Calculated properties

- Tb2CoGa8 [P4/mmm]: PBEsol mass per unit volume 8.12 g/cm³, E_compound − E_competing phases 7 meV per atom, density of states at the Fermi energy 0.34 per eV per atom
- CoRuS4 [P21/c]: r2SCAN mass per unit volume 5.47 g/cm³, E_compound − E_competing phases 15 meV per atom, cohesion energy 4.37 eV atom⁻¹, density of states at the Fermi energy 0.18 per eV per atom
- ordered GaSb0.25As0.75 [P-43m]: r²SCAN+rVV10 mass per unit volume 5.41 g/cm³, E_compound − E_competing phases 29 meV per atom, cohesion energy 3.36 eV atom⁻¹
- HgSb2 [I4122]: r²SCAN+rVV10 mass per unit volume 7.79 g/cm³, E_compound − E_competing phases 73 meV per atom, cohesion energy 2.04 eV atom⁻¹, density of states at the Fermi energy 0.17 per eV per atom
- Zr2CO [R-3m]: r2SCAN mass per unit volume 6.90 g/cm³, E_compound − E_competing phases 27 meV per atom, cohesion energy 7.43 eV atom⁻¹, density of states at the Fermi energy 0.26 per eV per atom
- GaTi4N3 [P63/mmc]: r2SCAN mass per unit volume 5.64 g/cm³, E_compound − E_competing phases -19 meV per atom, cohesion energy 6.15 eV atom⁻¹, density of states at the Fermi energy 0.17 per eV per atom
- ordered Mg0.8Cd0.2S [R3m]: r2SCAN mass per unit volume 2.65 g/cm³, E_compound − E_competing phases 29 meV per atom, cohesion energy 3.74 eV atom⁻¹
- Ba(N3)Cl [P21/m]: r2SCAN mass per unit volume 3.67 g/cm³, E_compound − E_competing phases 15 meV per atom, cohesion energy 4.61 eV atom⁻¹
- LaZn5 [P6/mmm]: r2SCAN mass per unit volume 7.22 g/cm³, E_compound − E_competing phases 1 meV per atom, cohesion energy 2.23 eV atom⁻¹, density of states at the Fermi energy 0.34 per eV per atom
- S2N2 [P21/c]: rev-vdW-DF2 mass per unit volume 2.35 g/cm³, E_compound − E_competing phases 674 meV per atom [measured: density = 2.3 g/cm³ (polythiazyl (SN)x, single crystal)]
- NaGaTe2 [I-42d]: r2SCAN mass per unit volume 4.27 g/cm³, E_compound − E_competing phases 5 meV per atom, cohesion energy 2.83 eV atom⁻¹
- Cu2ZnSiS4 [Pmn21]: r²SCAN+rVV10 mass per unit volume 4.09 g/cm³, E_compound − E_competing phases -16 meV per atom, cohesion energy 4.06 eV atom⁻¹ [measured: density = 3.964 g/cm³ (orthorhombic, calculated from X-ray cell)]
- FeCo3Ge [R-3m]: r2SCAN mass per unit volume 8.91 g/cm³, E_compound − E_competing phases 30 meV per atom, cohesion energy 4.68 eV atom⁻¹, density of states at the Fermi energy 0.35 per eV per atom
- MgZr(BO3)2 [R-3]: r2SCAN mass per unit volume 3.91 g/cm³, E_compound − E_competing phases 16 meV per atom, cohesion energy 6.72 eV atom⁻¹
- CaCu5-type YCu5: r2SCAN mass per unit volume 7.75 g/cm³, E_compound − E_competing phases -34 meV per atom, cohesion energy 4.13 eV atom⁻¹, density of states at the Fermi energy 0.47 per eV per atom
- Li7SbO6 [R3]: r2SCAN mass per unit volume 3.45 g/cm³, E_compound − E_competing phases 23 meV per atom, cohesion energy 4.19 eV atom⁻¹